Calculated properties

Formula & Space group & Theory & Remark & Direct absorption onset at α = 1 μm⁻¹ [eV] & Calculated onset energy in excess of the band gap E$_g$ [eV] & Direct absorption onset at α = 10 μm⁻¹ [eV] & Linear absorption coefficient (direct transitions, 589 nm) [per μm] & Ideal solar conversion efficiency of a 0.5 micron thick PV cell without phonon-assisted absorption [%] \\
\hline
RbCrUO$_6$(OH)·H$_2$O & P2$_1$/c, no. 14 & r2SCAN shifted to the HSE06 gap & - & 3.86 & 0.02 & 4.09 & 0.00 & 0.1 \\
Ba2CoTeO6 & C2/m & r2SCAN+U shifted to the HSE06 gap & - & 4.10 & 0.73 & 4.69 & 0.00 & 0.2 \\
FeO$_8$RbSe$_2$ & P321, no. 150 & r2SCAN+U shifted to the HSE06 gap & - & 3.69 & 0.10 & 4.23 & 0.00 & 0.6 \\
C7H14N4O3 & P-1 & r2SCAN+rVV10 shifted to the HSE06 gap & - & 4.53 & 0.19 & 4.59 & 0.00 & 0.0 \\
KLiCdS2 & C2/m & r2SCAN+rVV10 shifted to the HSE06 gap & - & 3.09 & 0.06 & 4.08 & 0.00 & 3.6 \\
BiCrMoNaO$_8$ & I$\bar{4}$, no. 82 & r2SCAN shifted to the HSE06 gap & - & 3.15 & 0.15 & 3.18 & 0.00 & 2.9 \\
CuF$_5$Ga & Immm, no. 71 & r2SCAN shifted to the HSE06 gap & - & 4.81 & 0.09 & 6.10 & 0.00 & 0.0 \\
B$_3$O$_9$RbSr$_4$ & Ama2, no. 40 & r2SCAN shifted to the HSE06 gap & - & 6.94 & 0.83 & 7.64 & 0.00 & 0.0 \\
Cl$_2$HK & I4/mcm, no. 140 & r2SCAN+rVV10 shifted to the HSE06 gap & - & 7.04 & 0.03 & 7.84 & 0.00 & 0.0 \\
C$_7$H$_8$O$_9$PbS & P$\bar{1}$, no. 2 & r2SCAN+rVV10 shifted to the HSE06 gap & - & 4.34 & 0.07 & 4.42 & 0.00 & 0.0 \\
strontium lithium aluminum nitride (LiSrAl$_3$N$_4$) & P$\bar{1}$, no. 2 & r2SCAN shifted to the HSE06 gap & - & 4.72 & 0.63 & 5.15 & 0.00 & 0.0 \\
InO$_3$Sc & P6$_3$/mmc, no. 194 & r2SCAN shifted to the HSE06 gap & - & 3.98 & 0.05 & 5.06 & 0.00 & 0.0 \\
N$_4$PTbZn$_2$ & I$\bar{4}$2m, no. 121 & r2SCAN shifted to the HSE06 gap & 4f levels left out & 4.27 & 0.48 & 4.59 & 0.00 & 0.0 \\
Rb4U3O10 & Cmmm & r2SCAN+U shifted to the HSE06 gap & - & 4.47 & 1.65 & 4.67 & 0.00 & 0.2 \\
NaSrCuF6 & P312 & r2SCAN shifted to the HSE06 gap & - & 4.35 & 0.01 & 4.41 & 0.00 & 0.0 \\
Tl2Ag2HgF6 & C2/m & r2SCAN shifted to the HSE06 gap & - & 3.48 & 0.23 & 3.56 & 0.00 & 1.2 \\
Br$_5$KMgZn & C2/c, no. 15 & r2SCAN+rVV10 shifted to the HSE06 gap & - & 4.82 & 0.06 & 5.52 & 0.00 & 0.0 \\
Rb$_3$NpO$_4$(OH)$_2$·H$_2$O & P2$_1$/c, no. 14 & r2SCAN shifted to the HSE06 gap & - & 4.57 & 0.89 & 4.86 & 0.00 & 0.0 \\
C14H14BrFO & P1 & r2SCAN+rVV10 shifted to the HSE06 gap & - & 4.28 & 0.01 & 4.29 & 0.00 & 0.0 \\
C$_7$H$_7$N$_5$O$_3$ & P$\bar{1}$, no. 2 & r2SCAN+rVV10 shifted to the HSE06 gap & - & 4.16 & 0.09 & 4.45 & 0.00 & 0.0 \\
C$_6$H$_8$N$_2$OS & P2$_1$/c, no. 14 & r2SCAN+rVV10 shifted to the HSE06 gap & - & 4.51 & 0.10 & 4.60 & 0.00 & 0.0 \\
K3Sc(PO4)2 & P-3 & r2SCAN shifted to the HSE06 gap & - & 6.54 & 0.15 & 6.67 & 0.00 & 0.0 \\
calcium indium oxide (CaIn$_2$O$_4$) & Pnma, no. 62 & r2SCAN shifted to the HSE06 gap & - & 3.89 & 0.36 & 4.64 & 0.00 & 0.2 \\
C9H7BrN2O4 & P21 & r2SCAN+rVV10 shifted to the HSE06 gap & - & 4.15 & 1.01 & 4.59 & 0.00 & 0.8 \\
B$_5$H$_2$KO$_9$ & P2$_1$/c, no. 14 & r2SCAN shifted to the HSE06 gap & - & 8.17 & 0.49 & 8.67 & 0.00 & 0.0 \\
K$_2$S$_4$Zn$_3$ & Ibam, no. 72 & r2SCAN shifted to the HSE06 gap & - & 3.85 & 0.08 & 4.68 & 0.00 & 0.2 \\
Br$_4$GaNp & Imma, no. 74 & r2SCAN+rVV10 shifted to the HSE06 gap & - & 3.17 & 0.20 & 3.25 & 0.00 & 3.0 \\
double perovskite CoLa$_2$O$_6$Pt & - & r2SCAN+U shifted to the HSE06 gap & - & 3.57 & 0.30 & 3.77 & 0.00 & 1.0 \\
C$_2$H$_7$Cl$_2$MnNO$_2$ & C2/c, no. 15 & r2SCAN+U+rVV10 shifted to the HSE06 gap & - & 5.72 & 0.41 & 6.96 & 0.00 & 0.0 \\
Eu$_6$NpO$_{12}$ & R$\bar{3}$, no. 148 & r2SCAN shifted to the HSE06 gap & - & 3.27 & 0.05 & 3.28 & 0.00 & 2.4 \\
Br$_4$SnSr & C2/m, no. 12 & r2SCAN+rVV10 shifted to the HSE06 gap & - & 3.40 & 0.23 & 4.12 & 0.00 & 1.6 \\
magnesium trifluoromethanesulfonate (MgC$_2$S$_2$O$_6$F$_6$) & R$\bar{3}$, no. 148 & r2SCAN+rVV10 shifted to the HSE06 gap & - & 9.22 & 0.24 & 9.61 & 0.00 & 0.0 \\